Calculated properties

PBEsol run on FeMn2CoAl2 (I4/mmm) finished: electronic density of states near the Fermi level (within about 0.4 eV) = 0.878 states/eV per atom, DOS spin polarization near EF = 8.47 %, G_VRH = 107.4 GPa, modulus of elasticity (Hill average) = 269.1 GPa, maximum zone-centre phonon frequency ω_max of the modelled cell = 378.4 1/cm, maximum site-projected spin moment = 2.311 Bohr magnetons
PBEsol run on Cu2ZnSnSe3S (Cm) finished: electronic density of states near the Fermi level (within about 0.4 eV) = 0.194 states/eV per atom, maximum zone-centre phonon frequency ω_max of the modelled cell = 294.0 1/cm, energy of mixing ΔE_mix (reference states: Cu2ZnSnS4 and Cu2ZnSnSe4, both in space group P-42m) = 4.088 meV/atom
vdW-DF-C09 run on Hf5S3Se5Te2 (No. 156) finished: electronic density of states near the Fermi level (within about 0.4 eV) = 0.202 states/eV per atom
r2SCAN+rVV10 run on L10 FeCo finished: electronic density of states near the Fermi level (within about 0.4 eV) = 0.424 states/eV per atom, DOS spin polarization near EF = -37.77 %, maximum site-projected spin moment = 3.087 Bohr magnetons [expt.: FeCo (Pm-3m): ordered moment = 2.9 μB (for Fe, ordered alloy, neutron diffraction and magnetometer)]
HSE06 run on ScMnNiRh (Pmmm) finished: electronic density of states near the Fermi level (within about 0.4 eV) = 0.163 states/eV per atom, DOS spin polarization near EF = 47.78 %, maximum zone-centre phonon frequency ω_max of the modelled cell = 289.2 1/cm, maximum site-projected spin moment = 4.251 Bohr magnetons, energy of mixing ΔE_mix (reference states: ScMnRh2 and ScMnNi2, both in space group P4/mmm) = -47.15 meV/atom
optB88-vdW run on Pt-Sn compound Pt5Sn (No. 2) finished: electronic density of states near the Fermi level (within about 0.4 eV) = 0.857 states/eV per atom